| compound | space group | system | functional | interstitial boron binding energy [eV] | effective volume of one added boron atom [Å^3] | Δμ_tot of the cell upon incorporation of a single B atom [μ_B] |
|---|---|---|---|---|---|---|
| L12 YPd3 | Pm-3m | interstitial B | r²SCAN | 1.47 | 6.2 | 0.00 |